DFT results

Q: What does rVV10 give for nitrogen dioxide (P1̄) (pressurized to 1.5 GPa) (remark: doubtful)?
A: The electron band mass is 1.84 m₀.

Q: What does DFT (PBEsol) give for NaAg2AlCl6 (R3)?
A: The electron band mass is 0.33 m₀.

Q: What does DFT (r2SCAN) give for Hg3ZnSTe3 (R3m) (remark: doubtful: the gap is so narrow that the bands may be inverted)?
A: The electron band mass is 0.04 m₀.

Task: estimate the rev-vdW-DF2+U result for C₁₀H₂₂MnN₄O₁₆P₄ (P1̄) (pressurized to 2.5 GPa) (remark: doubtful).
Answer: electron band mass 6.73 m₀

Task: estimate the DFT (PBEsol) result for Ga₄AlP₃As₂ (Imm2) (remark: doubtful).
Answer: electron band mass 0.34 m₀

Q: What does AM05 give for Ga₂SSe₂ (C2/m) (remark: doubtful: the gap is so narrow that the bands may be inverted)?
A: The electron band mass is 0.40 m₀.

Q: What does DFT (r2SCAN) give for SrSi₄O₉ (C2)?
A: The electron band mass is 0.59 m₀.

Task: estimate the hybrid DFT (HSE06) result for MgY₂SiN₄ (I4̄2m).
Answer: electron band mass 0.30 m₀

Q: What does DFT (r2SCAN) give for ordered Ba₃As₁.₅P₀.₅ (Cm)?
A: The electron band mass is 0.37 m₀.

Task: estimate the TASK result for BaSrGe₂Se₄ (P2/m) (same cell size and shape as BaSrSn₂Se₄).
Answer: electron band mass 0.30 m₀

Task: estimate the DFT (PBEsol) result for Cs2Cu2HfSe4 (P1).
Answer: electron band mass 1.33 m₀

Q: What does DFT (r2SCAN) give for lead tetroxide (Pbam) (pressurized to 6 GPa)?
A: The electron band mass is 0.54 m₀.

Q: What does DFT-LDA give for C₃H₂₀N₄S₁₀ (Fmm2)?
A: The electron band mass is 1.12 m₀.

When unstrained ZnTe (F-43m) is measured, the electron mass is 0.12 m_e (average weighted mass).
Q: What does GLLB-SC give for hexagonal zinc telluride (P6₃mc) (+1% uniaxial strain parallel to [112̄0])?
A: The electron band mass is 0.10 m₀.

Task: estimate the optPBE-vdW result for ZnAl₂HfN₄ (I4̄2m).
Answer: electron band mass 0.56 m₀

Task: estimate the AK13 result for Hf2FePtSb2 (I-42d) (+1.2% biaxial strain in the (001) plane) (remark: doubtful).
Answer: electron band mass 3.15 m₀

Q: What does BEEF-vdW give for CsSnH (P21/m)?
A: The electron band mass is 0.17 m₀.

Q: What does r2SCAN+D3(BJ)-ATM give for C₂N₂O₆S₂ (C2/c) (pressurized to 4.5 GPa)?
A: The electron band mass is 2.88 m₀.

Q: What does DFT (r2SCAN) give for hafnium dioxide (Pa3̄)?
A: The electron band mass is 0.67 m₀.

Task: estimate the hybrid DFT (HSE06) result for Zn4SeTe2S (Cm) (+1.6% uniaxial strain along [001], other dimensions held).
Answer: electron band mass 0.15 m₀

Task: estimate the hybrid DFT (HSE06) result for MgCdZn2S4 (I-42m) (+1.5% biaxial strain in the (001) plane).
Answer: electron band mass 0.21 m₀

Q: What does revTPSS give for RbAlSbH (P6₃mc)?
A: The electron band mass is 0.35 m₀.

Task: estimate the DFT-LDA result for RbAgF₆ (R3̄m) (remark: doubtful).
Answer: electron band mass 3.31 m₀

Task: estimate the rVV10 result for hexaiodobenzene (C₆I₆).
Answer: electron band mass 0.59 m₀

Q: What does HSE06+D3(BJ) give for CH₂ClI (Pna2₁)?
A: The electron band mass is 1.37 m₀.

Q: What does DFT (PBEsol) give for Ga₂SiO₅ (Pnma) (pressurized to 6 GPa)?
A: The electron band mass is 0.35 m₀.

Q: What does r2SCAN+D3(BJ)-ATM give for C6H6O4 (P21) (at 4 GPa)?
A: The electron band mass is 1.80 m₀.

Task: estimate the DFT (r2SCAN) result for Ag₂GeTe₃ (Cmc2₁) (remark: doubtful: the gap is so narrow that the bands may be inverted).
Answer: electron band mass 0.06 m₀

Task: estimate the DFT (r2SCAN) result for Sr₃Ca₃HfO₈ (C2/m) (+1% uniaxial strain parallel to [001]).
Answer: electron band mass 0.66 m₀

Task: estimate the r2SCAN+D3(BJ) result for C₆H₆BIO₂ (P1̄) (pressurized to 1.5 GPa).
Answer: electron band mass 1.73 m₀

Q: What does TM give for Pb₃As₂O₈ (C2/m)?
A: The electron band mass is 0.82 m₀.

Task: estimate the DFT (PBEsol) result for Ca₂LuSbO₆ (C2/m).
Answer: electron band mass 0.41 m₀